Simulation summary

A neutral missing titanium atom (Va(Ti)) in TiVGe4 (space group F222) (vs. pure elements, 36 atoms/cell) was studied in DFT (PBEsol), where its formation energy E_f equals 2.69 eV.
Within PET-OMat-S (machine-learned potential), the CoCu (100) surface (space group C2/m) (film thickness 8.2 Å) is found to have a specific surface energy of 1.63 J/m2.
Within DFT (PBE), a neutral Hg vacancy in MgHgZn2S4 (space group P3m1) (32-atom cell, from the pure elements) is found to have a formation energy E_f of 2.33 eV.
the CrB-type calcium monosilicide (001) surface (film thickness 5.8 Å) was studied in DFT (PBE), where its electron work function equals 3.49 eV.
The (10-10) surface of AgCu2 (space group P-3m1) (11.7 Å film) was studied in DFT (r2SCAN), where its specific surface energy equals 1.15 J/m2.
Within AM05, In6As3SbP2 (space group P31m) (remark: doubtful: so small a gap may close between the k-points) is found to have a calculated VBM–CBM gap of 0.07 eV.
Within DFT (LDA), the orthorhombic magnesium silicon nitride (100) surface (space group Pna2_1) (film thickness 8.0 Å) is found to have a conduction band minimum below the vacuum level of 2.97 eV.
PbZnPF (space group P4/nmm) was studied in DFT (PBEsol), where its unit-cell parameter a equals 3.954 Å, its lattice parameter c equals 9.069 Å, its D_calc equals 7.553 g/cm3, its ⟨d_NN⟩ equals 2.487 Å and its minimum atomic pair distance r_min equals 2.469 Å.
Within DFT (r2SCAN), the (10-10) surface of InSn (space group P63/mmc) (8.0 Å film) is found to have a specific surface energy of 0.41 J/m2.
Within DFT (PBE), gallium at the aluminum position (GaAl) in corundum (alumina) (1 out of 16) is found to have a substitution energy of 3.16 eV.
Within DFT (PBEsol), phosphorus at the sulfur position (PS) in a sheet of indium monosulfide (P doping level: 25%) (remark: doubtful) is found to have an electron work function of 5.57 eV.
Within DFT (PBEsol), a (001) slab of Ti2Zn (~11 Å thick, outermost Ti replaced by Zr) is found to have a density of states within about 0.2 eV of the Fermi energy of 0.944 states/eV per atom.
Within DFT (PBE), AgPTe3 (space group C2/m) is found to have an average nearest-neighbor distance for tellurium atoms of 2.569 Å.
Cd6S5Se (space group Cm) was studied in vdW-DF, where its mean atomic volume equals 28.4 Å³/atom.
Within DFT (r2SCAN), the CdZn2S2Se (11-20) surface (space group P3m1) (film thickness 5.9 Å) is found to have a valence band maximum below the vacuum level of 6.11 eV.
SnSiO4 (space group Cmmm) was studied in PBE0@PBE, where its calculated lowest direct bandgap equals 4.402 eV.